SCAN gives Fe₂Co₂PtNi (space group #99) (remark: doubtful: the k-mesh, or the interpolation on it, may be too coarse) a density of states within about 0.2 eV of the Fermi level of 0.541 states/eV per atom and a spin polarisation near the Fermi level of -50.65 %.